Simulation summary

Compound, Space group, Case, Theory, Remark, Reciprocal of the direction-averaged inverse hole effective mass [m_0]
C4H6N6O3, C2/c, +2.4% (001) biaxial strain, EV93, doubtful, 5.698
Na4GaI5, C2/m, -, DFT-r2SCAN, -, 1.092
Na2Ge4O9, Pca21, -, vdW-DF-cx, -, 2.379
CsPCl6, F-43m, -, DFT-r2SCAN, doubtful, 2.885